Formula & Functional & Remark & Dissociation energy (T = 0 K) [eV] \\
\hline
the gas-phase dissociation BOBr⁻ → BBr + O⁻ & ωB97M-V//ωB97X-D3(BJ) & not checked against measurements & 7.21 \\
breakup of the free Ru(OAc)$_{3}$⁻ ion into separated Ru(OAc)$_{2}$ and OAc⁻ fragments & ωB97M-V//ωB97X-D3(BJ) & not checked against measurements & 2.13 \\
gas-phase fragmentation [GeBrI$_{3}$]⁺ (rearranged structure) → [GeI$_{3}$]⁺ + Br & ωB97M-V//ωB97X-D3(BJ) & not checked against measurements & 1.23 \\
unimolecular decomposition SbFCl⁻ → Cl⁻ + SbF in vacuum & ωB97M-V//ωB97X-D3(BJ) & not checked against measurements; a ground state's spin is unsure & 1.41 \\
gas-phase dissociation GeMe3Et⁺ → GeMe3 + C2H5⁺ & ωB97M-V//ωB97X-D3(BJ) & not checked against measurements & 2.76 \\
dissociation of rearranged CrO$_{2}$I$_{2}$⁺ into CrOI$_{2}$ and O⁺ in the gas phase & ωB97M-V//ωB97X-D3(BJ) & not checked against measurements; unsure, as CCSD(T) disagrees; the double hybrid and the other functionals disagree & 7.93 \\
BH(OH)$_{2}$⁺ → H⁺ + B(OH)$_{2}$ in the gas phase & ωB97M-V//ωB97X-D3(BJ) & not checked against measurements & 6.86 \\
PHBr⁺ → PBr⁺ + H (gas phase) & ωB97M-V//ωB97X-D3(BJ) & not checked against measurements & 3.11 \\